Simulation summary

crystal & space group & case & method & remark & result \\
\hline
C3 Nb2 Ta4 & P31m, #157 & - & SevenNet-l3i5 (machine-learned potential) & without LO-TO splitting & top optical phonon 666 cm⁻¹ \\
Al1 C2 Nb4 Sn1 & P$\bar{6}$m2, #187 & - & PET-OMAD-S (machine-learned potential) & - & volume 15.0 Å³ per atom \\
LiNbO3-type ZnTiO$_3$ & - & +1.6% [1$\bar{1}$00] uniaxial strain & r2SCAN & without LO-TO splitting & top optical phonon 778 cm⁻¹ \\
CaNiZn & Imma & - & HSEsol & - & density of states within about 0.2 eV of the Fermi level 0.480 states/eV per atom \\
Ge1 Na2 Pb1 Se4 & Cm, #8 & +2.25% biaxial strain parallel to (010), zero out-of-plane strain & HSE06 & - & theoretical band gap 2.21 eV \\
Co1 Ge1 Ti1 & P$\bar{6}$2m, #189 & - & r2SCAN & doubtful: the cells may be in different spin or electronic states, so their differences needn't come from the stated change & net moment 0.18 μB per atom \\
B1 V1 & Cmcm, #63 & at the lattice parameters of TiB & r2SCAN & - & density of states within about 0.2 eV of the Fermi level 0.365 states/eV per atom; mean Fermi velocity 3.413 10⁵ m/s \\
In1 La2 N5 Sc2 & R3m, #160 & - & r2SCAN+D3(BJ) & doubtful & hole mass (harmonic mean over directions) 0.877 m_e \\
Cu2 Li1 Se4 V1 & P$\bar{4}$2m, #111 & - & mBEEF & doubtful & mean electron mass 2.06 electron masses \\
Pb3 S8 Sn1 & R$\bar{3}$, #148 & - & r2SCAN & - & energy of formation -0.36 eV per atom \\
Ca1 Pt2 Sn1 Ti1 & I$\bar{4}$m2, #119 & - & rev-vdW-DF2 & - & density of states within about 0.2 eV of the Fermi level 0.763 states/eV per atom \\
Mo1 Nb1 W4 & C2/m, #12 & -3% [010] uniaxial strain & HSE06 & - & volume 15.8 Å³ per atom \\
Zr2TiCu & P4/mmm & - & SevenNet-0 (machine-learned potential) & doubtful: it relaxed to a cell whose proportions differ from the given one's by over 8%; without LO-TO splitting & top optical phonon 151 cm⁻¹ \\
Pb1 Zr1 & Cmcm, #63 & - & r2SCAN & - & theoretical band gap 0.00 eV \\
WGe2 & I4/mmm & +1% biaxial strain in the (001) plane & LDA & - & theoretical band gap 0.00 eV \\
ScAlB2N4 & Pm & - & PET-MAD-S 1.6 (machine-learned potential) & doubtful: the cell and its end members may not have kept one structure & energy of mixing from ScAl3N4 and ScB3N4 in the Pm structure 143.2 meV/atom \\
omega-phase Ti & - & +1.5% [0001] uniaxial strain & r2SCAN & - & lowest optical phonon at the zone centre (negative if imaginary) 145.5 cm⁻¹ \\
In8Bi3P5 & I-4m2 & - & LDA & doubtful: it includes the strain energy of another functional's geometry & energy of mixing from InP and InBi in the F-43m structure 76.95 meV/atom \\
ordered Ge$_{0.125}$Si$_{0.875}$ & Cm, #8 & - & PBEsol & without LO-TO splitting & top optical phonon 501 cm⁻¹ \\
Mo2 Ta3 W1 & P4/mmm, #123 & - & PBEsol & - & bulk modulus 252 GPa \\
Au4 Ca1 Sb2 & R$\bar{3}$m, #166 & - & HSE06 & - & density of states within about 0.2 eV of the Fermi level 0.147 states/eV per atom \\
Cu1 Mo1 Nb1 Ti1 & F$\bar{4}$3m, #216 & biaxially strained by -1% in the (001) plane & HSE06 & - & density of states within about 0.2 eV of the Fermi level 0.754 states/eV per atom; mean Fermi velocity 4.134 10⁵ m/s; energy relative to the unstrained cell 1.516 meV/atom; mean in-plane stress, positive in tension -1.829 GPa \\
ordered Mg$_{0.5}$Hg$_{0.5}$Se & C2/m, #12 & - & GW (G₀W₀@PBEsol) & - & theoretical band gap 1.80 eV \\
Au1 Cu1 Mg1 Zn1 & F$\bar{4}$3m, #216 & - & HSEsol & - & density of states within about 0.2 eV of the Fermi level 0.224 states/eV per atom; mean Fermi velocity 14.69 10⁵ m/s \\